Computed values

- tetragonal In₈RhY₂ (P4/mmm): DFT-r2SCAN B_0 71 GPa
- Ba2Au2In (Cmmm): DFT-r2SCAN CIELAB lightness L* 70, a* coordinate in CIELAB color space 5, CIE 1976 b* coordinate -9, C* value in CIELAB color space 11
- rhombohedral V₂Ni₂EuO₈ (R3̄): r2SCAN+U V_zz(Eu) -3.31 ×10²¹ V/m², asymmetry parameter of the electric field gradient at Eu 0.00, absolute value of eQV_zz/h at the europium nucleus 72.3 MHz, highest Eu NQR frequency 21.7 MHz, V_zz(Ni) 0.28 ×10²¹ V/m², asymmetry parameter of the electric field gradient at Ni 0.00
- triclinic MoTiAgO₆ (P1): DFT-r2SCAN second-order elastic constant C45 -2.5 GPa, second-order elastic constant C46 -1.4 GPa, second-order elastic constant C56 4.4 GPa